Sr2HfSnO6 (P4/mcc) by DFT-PBEsol => formation enthalpy -2.88 eV per atom
MgAlCH (P4/mmm), uniaxial strain ε = +1.5% along [110] by RPBE => mean atomic volume 10.4 Å³/atom
Ge4SSe3 (Pm), at 1 GPa by rev-vdW-DF2 => calculated E_g^dir 0.930 eV
TiPtSi (F-43m) by DFT-r2SCAN (remark: doubtful: it includes the strain energy of another functional's geometry) => formation enthalpy -1.06 eV per atom
VNb5N6 (P-6m2), +2% biaxial strain in the (11-20) plane by WC => density of states N(E) averaged over approximately E_F ± 0.4 eV 0.275 states/eV per atom
Zr2CSn MAX phase (P63/mmc) by revPBE => mean atomic volume 18.4 Å³/atom
Zn2NCl (P3m1) by PBE+D3(BJ) => a 3.444 Å, cell length c 6.463 Å, density ρ 4.508 g cm⁻³, mean nearest-neighbor separation 2.055 Å, distance from nitrogen to the closest atom in its first coordination shell 1.884 Å, maximum first-shell N–neighbour separation r_max 2.006 Å
Ru4CSi3 (R3) by MACE-MPA-0 (machine-learned potential) => modulus of rigidity (Hill average) 74.29 GPa, Young's modulus (Voigt–Reuss–Hill average) 192.7 GPa, C11 286.8 GPa, C12 116.2 GPa, C13 72.06 GPa, C33 329.6 GPa
PbCdSSe (R3m), +1.5% biaxial strain parallel to (0001) by r2SCAN+rVV10 => electron effective mass 0.24 m0
Sc4RuZnGa2 (R-3m), uniaxial [0001] strain of -2.25%, laterally clamped by PET-OMAD-S (machine-learned potential) => energy relative to the unstrained structure 5.823 meV/atom, uniaxial stress (+ tensile, − compressive) -4.894 GPa
M-yttrium tantalate (C2/c) by DFT-PBEsol => shortest Ta–X distance (X any atom) 1.871 Å
ilmenite-type zinc metasilicate by r2SCAN+rVV10 (remark: doubtful: it includes the strain energy of another functional's geometry) => relative energy vs. the Imm2 polymorph -79.58 meV/atom
Ga5N4As (I-4m2) by AM05 => formation enthalpy -0.40 eV per atom
In2GaAlO6 (P-6m2), +2.25% uniaxial strain along [0001] by GW (G0W0@PBE) => calculated E_g^dir 3.624 eV
CsKSnCl6 (F-43m), -1.6% uniaxial strain along [001] by DFT-PBE => mean atomic volume 32.1 Å³/atom
chalcopyrite magnesium silicon nitride by DFT-PBE => mean atomic volume 10.8 Å³/atom
CoPt2NiGe4 (Pm), uniaxial strain ε = -1.6% along [100] by DFT-r2SCAN => a 5.334 Å, lattice constant b 3.618 Å, cell length c 6.084 Å, density ρ 11.29 g cm⁻³, mean nearest-neighbor separation 2.383 Å, distance from platinum to the closest atom in its first coordination shell 2.480 Å
Fe3Co2Pd (P-3m1) by DFT-PBE => magnetic moment 2.06 μB/atom
platinum dialuminide (I4/mmm), -3% biaxial strain parallel to (001) by DFT-r2SCAN => calculated electronic band gap 0.00 eV [measured: unstrained PtAl2 (Fm-3m): band gap = 0 eV (a metal, no gap)]
Mn3Ru3Ge2 (Amm2), on the lattice of Mn3Co3Ge2 by DFT-PBE => magnetic moment 0.79 μB/atom
Al3In (I4/mmm), -1% biaxial strain parallel to (001) by PET-OMat-S (machine-learned potential) => mean atomic volume 19.1 Å³/atom
copper(II) chloride (P-3m1) by r2SCAN+D3(BJ) => formation enthalpy -0.67 eV per atom [measured: CuCl2 (C2/m): formation enthalpy = -220.1 kJ/mol, or -0.7604 eV/atom (298 K)]
InAl3P2As2 (Pmm2), uniaxial strain ε = +0.8% along [100] by HSE06@PBE => calculated electronic band gap 1.87 eV
Ge5Si2C (P3m1), +1% biaxial strain parallel to (0001) by DFT-PBE => density of states N(E) averaged over approximately E_F ± 0.2 eV 0.070 states/eV per atom